{"compound": "Hg₃In₂As₄Se₁₂", "space_group": "P4̄2c, tetragonal", "method": "HSE06", "calculated electronic band gap [eV]": 2.3}